Calculated properties

At the (RPA+rSE)@PBEsol//r²SCAN+rVV10 level, the reaction O(surface) + H2S(g) → S(surface) + H2O(g) on initially bare tetragonal SrTiO3(001), SrO-ended, after replacing 5.0 O per nm² by S (surface unit cell of 1.21 nm²) (remark: not checked against measurements; rSE may overbind here) shows a mean energy change of the reaction on going from zero to this coverage of -0.61 eV.

According to r²SCAN+rVV10, H on Te's site in zinc-blende CdTe (F-43m) has a nearest-neighbour H–Cd distance, charge state +1 of 1.92 Å, an off-center distance of the H dopant, charge state +1 of 1.05 Å, a nearest-neighbour H–Cd distance, charge state -1 of 1.87 Å and an off-center distance of the H dopant, charge state -1 of 1.47 Å.

According to ωB97M-V//ωB97X-D3(BJ), gaseous PdMe2(PMe3)⁺ (rearranged, cation of: dimethyl(trimethylphosphine)palladium) has a 2S+1 (ground state) of 2.

At the HSE06 level, Al on Si's site next to B on C's site in 3C-SiC (F-43m) (in its lowest form at each charge) (remark: not checked against measurements) shows a ΔE^f (q = -1, E_F = E_v, hydrostatic, ΔV/V_0 = -1.5%) of 185 meV, a ΔE^f (q = -1, E_F = E_v, hydrostatic, ΔV/V_0 = +1.5%) of -184 meV, a ΔE_f at -2% biaxial strain in the (001) plane, lowest-energy defect orientation, q = -1, E_F = E_VBM of 207 meV, a ΔE_f at +2% biaxial strain in the (001) plane, lowest-energy defect orientation, q = -1, E_F = E_VBM of -502 meV, a change in defect formation energy at -1% strain under uniaxial stress along [110] for charge state -1, most favorable orientation, Fermi level at the VBM of -19 meV and a change in defect formation energy at +1% strain under uniaxial stress along [110] for charge state -1, most favorable orientation, Fermi level at the VBM of -154 meV.

According to RPBE//r²SCAN+rVV10, the reaction O-H* + MgCp2 → O-Mg(C5H5)* + CpH (first ligand exchange) on hydroxylated α-Al2O3(0001) slab carrying 5.1 terminal OH and 5.1 bridging OH groups per square nanometre (1.37 nm² surface cell) (remark: r2SCAN+rVV10 missed its lab check on barriers; other bonds change too) has a ΔE‡, largest minimum-to-saddle rise of 1.09 eV, a saddle-point energy relative to the reactant asymptote of 1.45 eV and a back-reaction barrier from the surface-bound products of 1.03 eV.

At the r²SCAN on r²SCAN+rVV10 geometries level, a Ta atom (in Cl4Ta; bonded to 4 Cl, and to O of the surface) of the adsorbed product of the step O-H* + TaCl5 → O-TaCl4* + HCl on hydroxylated hexagonal La2O3(0001) (10.0 OH/nm²) (θ = 0.83 nm⁻²) (remark: one of several forms of this termination; the surface is metastable, as it has a lower form; the product may have lower forms) shows a Ta Bader charge (ground state) of 2.55 e.

At the optB88-vdW//rev-vdW-DF2 level, the reaction Rh(Me-amd)(CO)2* → Rh(CO)2* + Me-amd* on Rh(111) precovered with 15.9 Zn per nm² (1.57 nm² cell, Me-amd: N,N'-dimethylacetamidinate) (remark: the same calculation in rev-vdW-DF2 missed its lab check on clean surfaces' barriers; the saddle is mainly another motion than the bond's breaking) shows a reaction barrier measured from the adsorbed reactant of 0.19 eV, an E_TS relative to the gas-phase reactant of -1.26 eV and an E_TS(covered) − E_TS(clean), both relative to the gas phase of 2.00 eV.

At the harmonic transition-state theory on r²SCAN+rVV10//rev-vdW-DF2 level, the decomposition of Al(CH3)2Cl* to Al(CH3)Cl* + CH3* on CH3-covered Al/Rh-terminated RhAl(110) at 7.9 CH3/nm² (1.01 nm² surface supercell) (remark: the same calculation in rev-vdW-DF2 missed its lab check on clean surfaces' barriers; may be too fast, as any rise to the separated fragments isn't counted) shows a log₁₀ of the forward rate constant k_f (s⁻¹) at 200 °C of -12.8, a log₁₀ of the forward rate constant k_f (s⁻¹) at 300 °C of -8.9, a log₁₀ of the forward rate constant k_f (s⁻¹) at 400 °C of -6.1 and a decadic logarithm of the reactive sticking coefficient at 300 °C in the absence of blocking by the layer of -20.3.

At the r2SCAN level, Sn migration by the vacancy mechanism in TiN (Fm-3m) (on N's site, paired with a vacancy of N) (remark: this method missed its lab check) shows an extrinsic diffusion activation energy (fixed vacancy concentration) of 2.84 eV.

At the TASK on r²SCAN+rVV10 geometries level, As_S-doped HfS2 (P-3m1) at 2.08% site fraction, 6.2×10²⁰ As/cm³ (layered bulk crystal, periodic neutral dopants, pristine r2SCAN+rVV10 cell, no SOC) (remark: not checked against measurements; the valence band edge is ill-defined) shows a ΔE_VBM (doped − undoped, lowest sublevel, minority spin) of -0.116 eV, a host VBM character of the lowest VBM-derived minority-spin level of 61 %, a dopant-induced shift ΔE of the second-lowest sublevel of the minority-spin valence-band edge of 0.144 eV, a minority-spin spectral weight carried by the second-lowest level arising from the splitting of the valence band maximum (VBM) of 12 %, a doping shift of the third-lowest component of the split valence band edge, minority spin of 0.912 eV and a weight in the minority-spin spectral function of the third-lowest split valence-band-edge level of 19 %.

According to transition-state theory on rev-vdW-DF2//r²SCAN+rVV10, the reaction O-TiCl3* + H2O → O-TiCl2(OH)* + HCl (co-reactant's ligand exchange; following O-H* + TiCl4 → O-TiCl3* + HCl; the grafted Ti is bonded to one O and one OH of the surface) on amorphous HfO2 with 6.7 × 10¹⁴ OH groups/cm² (1.19 nm² surface cell) (remark: r2SCAN+rVV10 missed its lab check on barriers; one patch of a glass that a learned potential made; the products lie above the transition state) has a log10 of the number of barrier crossings per second per free site from the gas at 1 Torr and 100 °C of 3.3, a log10 of the number of barrier crossings per second per free site from the gas at 1 Torr and 200 °C of 3.0, a log10 of the number of barrier crossings per second per free site from the gas at 1 Torr and 300 °C of 2.9, a log10 of the number of barrier crossings per second per free site from the gas at 1 Torr and 400 °C of 2.8, a log10 k for the surface reaction of the adsorbed reactant (k in s⁻¹, 100 °C) of 6.5 and a log10 k for the surface reaction of the adsorbed reactant (k in s⁻¹, 200 °C) of 7.7.

According to PBEsol on HSE06 geometries, antimony on the nitrogen site in wurtzite aluminium nitride (#186) (charge +2, spin 1, about Cs symmetry, nucleus: Al with 4 N at 1.87 to 2.04 Å, 1 Sb at 2.56 Å and 3 Al at 2.57 to 2.58 Å, 2.56 Å from the atom with the most spin) has an aluminum-27 nuclear quadrupole coupling eQV_zz/h of 10.2 MHz and a Voronoi spin population of the atom of 0.060 electrons.

At the optB86b-vdW on r²SCAN geometries level, Ca on Os's site in OsAl (Pm-3m) (remark: not checked against measurements) shows a solution energy of Ca relative to bulk Ca and bulk Os of 2.02 eV.

At the optB86b-vdW on r²SCAN geometries level, Cd migration by the vacancy mechanism in NbC (Fm-3m) (on C's site, paired with a vacancy of C) (remark: the same calculation in r2SCAN missed its lab check) shows an extrinsic diffusion activation energy (fixed vacancy concentration) of 2.98 eV.

According to ωB97M-V//r²SCAN+rVV10, the reaction La* + 3 F* + CF3COOH(g) → La vacancy + LaF2(CF3COO)(g) + HF(g) at a top La atom (originally bonded to 9 F) on (0001) LaF3 (surface unit cell of 1.33 nm²) (remark: r2SCAN+rVV10 missed its lab check on which materials etch) has an overall reaction energy, normalized per atom removed of 6.19 eV.

According to LAK with a full core hole on r²SCAN geometries, an O atom (neighbours Ga at 1.85 Å (which has 4 O), In at 2.06 Å (5 O), In at 2.13 Å (6 O)) in amorphous InGaZnO4 (defect-free, quenched sample 5, 1 eV broadening, energy scale calibrated to ZnO's measured peak) (remark: not checked against measurements; a learned potential made the glass) has an oxygen K-edge photoabsorption cross section at peak 1 of 2 of 1.01 Mb and an oxygen K-edge photoabsorption cross section at peak 2 of 2 of 0.76 Mb.

At the LAK with a full core hole on r²SCAN geometries level, an O atom (neighbours In at 2.08 Å (which has 5 O), In at 2.11 Å (4 O), In at 2.15 Å (5 O); 2.4 Å from the defect) at an O vacancy (charge 0; the missing O was bonded to 4 In; nearest metals In at 1.7 Å, In at 2.1 Å, In at 2.2 Å, In at 2.4 Å and Ga at 3.4 Å) in amorphous indium gallium zinc oxide with an atomic ratio of In:Ga:Zn = 3:1:2 (1 eV broadening applied, energy calibrant: measured ZnO peak) (remark: such values missed their lab check; a learned potential made the glass; includes a lasting rearrangement of the glass) shows an O K-edge absorption threshold (taken at a cross-section of 0.25 Mb) of 530.61 eV, a centre of gravity of the oxygen K-edge X-ray absorption spectrum over 528–548 eV of 538.17 eV, an O K-edge XAS peak position (1st of 4 peaks) of 532.8 eV, an absorption peak position E_peak at the O K edge (peak 2 of 4) of 534.5 eV, an energy position of peak 3 of 4 in the O K-edge absorption spectrum of 537.7 eV and a location of the 4th of 4 maxima in the O K-edge absorption cross-section of 544.2 eV.

At the r²SCAN+rVV10 level, the reaction (O)2Zr(NMe2)2* + H2O → (O)2Zr(NMe2)(OH)* + HNMe2 (co-reactant's ligand exchange; following O-H* + Zr(NMe2)4 → O-Zr(NMe2)3* + HNMe2 and then O-H* + O-Zr(NMe2)3* → (O)2Zr(NMe2)2* + HNMe2; the grafted Zr is bonded to two O and one OH of the surface) on amorphous SiO2 with 4.1 × 10¹⁴ OH groups/cm² (1.45 nm² surface cell) (remark: one patch of a glass that a learned potential made; charges from the smooth valence density) shows a q_Bader(reacting Zr) at the TS of 2.53 e and a q_Bader(reacting N) at the TS of -1.30 e.

At the harmonic transition-state theory on rev-vdW-DF2 level, the reaction Cu(P(CH3)3)(acac)* → Cu(acac)* + P(CH3)3* on Al-terminated θ-CuAl2(001) precovered with 1.6 acac per nm² (1.83 nm² cell, acac: acetylacetonate) (remark: this method missed its lab check on clean surfaces' barriers; the saddle has no imaginary mode on a rigid slab; the surface itself rearranges; any barrier to entering the layer is left out; may be too fast, as any rise to the separated fragments isn't counted) shows a decadic logarithm of the reactive sticking coefficient at 300 °C in the absence of blocking by the layer of 0.0.

According to DD-PBE0 on HSE06 geometries, the magnesium-oxygen pair (Mg_B–O_N) in h-boron nitride (#194) (at the measured lattice, charge -1, spin 1/2, about Cs symmetry, nucleus: N with 3 B at 1.43 to 1.48 Å, 1.48 Å from the atom with the most spin, mean of 2 alike) has an isotropic ¹⁴N hfcc of 10.6 MHz, a dipolar hyperfine coupling T of ¹⁴N (A∥ = A_iso + 2T) of 1.92 MHz, a ¹⁴N NQCC of -0.52 MHz and a Voronoi spin population of the atom of 0.046 electrons.

At the r2SCAN level, an O atom (bonded to 2 In and 1 Zn; 3.68 Å from the defect) at an O vacancy (charge +2; the missing O was bonded to 2 In and 2 Zn; nearest metals Zn at 2.3 Å, In at 2.3 Å, In at 2.4 Å, Zn at 2.9 Å and Zn at 3.2 Å) in amorphous In-Ga-Zn oxide (In:Ga:Zn = 1:1:2) (remark: not checked against measurements; a learned potential made the glass; includes a lasting rearrangement of the glass; without the cell's charged background, about 0.2 eV higher per unit of positive charge; with the core hole its sign may differ) shows an initial-state contribution to the O 1s binding energy shift from the average over O atoms in the defect-free film of -0.34 eV and an O 1s BE shift (initial state only, same atom, defective minus pristine) of 0.25 eV.

At the rev-vdW-DF2 level, solid Co(C8H15N2O)2 (C8H15N2O has SMILES CC([O-])=C(C)N=NC(C)(C)C) (molecular crystal, space group P21212, 6 formula units per primitive cell) shows a calculated density of 1.332 g/cc, a smallest of the lattice parameters a, b and c of 8.045 Å, a second-largest lattice constant of 11.102 Å and a largest unit cell dimension of 30.929 Å.

According to binary-encounter-Bethe (BEB) theory on G0W0 levels//ωB97X-D3(BJ), gaseous AlH2(hmds) (name: (bis(trimethylsilyl)amido)dihydridoaluminium) (remark: not checked against measurements) has a k_iz (Maxwellian, T_e = 2 eV) of 7.2e-16 m³/s, a k_iz (Maxwellian, T_e = 3 eV) of 6.3e-15 m³/s, a k_iz (Maxwellian, T_e = 5 eV) of 4.4e-14 m³/s and a k_iz (Maxwellian, T_e = 10 eV) of 2.3e-13 m³/s.

According to HSE06, the aluminum-iron pair (Al_Ga–Fe_Ga) in β-gallium sesquioxide (#12) (charge +1, spin 2, on the Ga site with 6 O at a mean 2.00 Å and the Ga site with 6 O at a mean 2.00 Å, about C1 symmetry, nucleus: O with 1 Fe at 1.86 Å and 2 Ga at 1.88 to 1.89 Å, 1.86 Å from the atom with the most spin) (remark: the ground state is unsure) has a smallest-magnitude principal value of the ¹⁷O hyperfine tensor of -1.26 MHz, a ¹⁷O HFC principal value A_ii (second largest in magnitude) of -5.63 MHz, a largest-magnitude principal value of the ¹⁷O hyperfine tensor of -12.3 MHz and a core-polarisation term of the isotropic ¹⁷O HFCC of 1.40 MHz.

According to r²SCAN+rVV10, the reaction Ti-O + NH3 → Ti-NH2 + H-O of one molecule with one Ti-O bond in TiSi2O6 (amorphous) (attack at Ti with 4 O nearest neighbors, breaking a typical 1.79 Å bond to O, which has 1 Si and 1 Ti as neighbors and a bond angle of 129°) (remark: not checked against measurements; a learned potential made the glass; other bonds change too; the search is unsure in glasses with a metal) has an energy of the molecular precursor state relative to the gas-phase molecule plus the empty glass of -1.14 eV.

According to PBEsol on r²SCAN geometries, manganese on the aluminum site in Ta2AlC (#194) (remark: not checked against measurements) has a solution energy of Mn relative to bulk Mn and bulk Al of 1.31 eV.

At the PBEsol on HSE06 geometries level, an O vacancy with added N (charge +4; spin moment 1 μB; 3.4 Å into the amorphous InGaZnO4 from the interface; nearest its centre are N at 0.0 Å, O at 1.3 Å and O at 1.3 Å) in a stack of amorphous Al2O3 on amorphous InGaZnO4 (remark: atoms' shifts narrowly missed their lab check; one small model of the interface; includes a wider rearrangement of the stack; an unsure alignment; atoms move off their sites; the defect has rebonded away from its first site) shows a change in In 3d binding energy on introducing the defect (initial-state model, single atom, lower in value of 2 kinds of site 3.1 Å from the defect centre) of 0.92 eV, an initial-state In 3d core-level shift (CLS) in binding energy due to the defect for a single atom at 3.1 Å from its centre (higher in value of 2 inequivalent sites there) of 1.05 eV, a change in initial-state In 3d binding energy caused by the defect at one atom 3.2 Å from its centre of 0.61 eV, a change in initial-state O 1s binding energy caused by the defect at one atom 3.2 Å from its centre of 0.38 eV, a change in initial-state O 1s binding energy caused by the defect at one atom 3.3 Å from its centre of 0.10 eV and a change in initial-state Zn 2p binding energy caused by the defect at one atom 3.5 Å from its centre of 0.30 eV.

According to rev-vdW-DF2, adsorbed CoCl2 reacting with adsorbed Si to give adsorbed CoCl plus adsorbed SiCl on the Si-terminated (111) surface of CoSi2 precovered with 16.1 Si per nm² (1.12 nm² surface supercell) (remark: this method missed its lab check on clean surfaces' barriers; it may split as it lands; the barrier may be too low, as DFT didn't follow the whole path; DFT didn't follow the whole path) has a barrier height from the separately adsorbed reactants of 0.29 eV.

At the HSE06 on r²SCAN geometries level, an O atom (bonded to 1 In and 2 Ga at 1.78 to 2.15 Å) in amorphous indium gallium zinc oxide with an atomic ratio of In:Ga:Zn = 1:4:1 (quenched sample no. 4, free of defects) (remark: such values missed their lab check; a learned potential made the glass) shows a ¹⁷O quadrupole coupling constant (C_Q) of 5.40 MHz.

At the rev-vdW-DF2 level, Cl adatom on CO-precovered (9.6 per nm²), Si-terminated tetragonal WSi2(112) (1.24 nm² surface supercell) (remark: the surface itself rearranges; the layer rearranges into a lower form than its reference; the layer has a lower arrangement that the search missed; the search may have missed a lower arrangement of the layer; may include a further rebuilding of the surface; the layer is metastable) shows a shortest adsorbate-to-substrate Cl–Si bond distance of 2.10 Å.

According to r²SCAN+rVV10, a short-circuited TiC(111)/HfO2(001)/TiC(111) capacitor with a polar Pca2_1 film and C-terminated electrodes (8 cation planes thick, rock-salt TiC strained to fit the film, single domain, polarization counted from cubic fluorite) (remark: not checked against measurements; an electrode reconstructed; an interface reacted) has a P_z(film center)/P_z(bulk) of 121 %.

At the LDA level, perovskite SrTiO3 with 3 Sr replaced by Nd and 3 Ti by Al in a supercell of 8 formula units (one quasirandom arrangement, vanishing stress tensor, sp. gr. P1, pseudocubic directions labeled so that a ≤ b ≤ c) (remark: not checked against measurements; the cell is polar, so this may be a frozen ferroelectric's response; omits the quantum motion that keeps real SrTiO3 non-polar; includes local shifts around the defects) shows an ionic dipole moment per unit volume from formal charges of 2.7 μC/cm².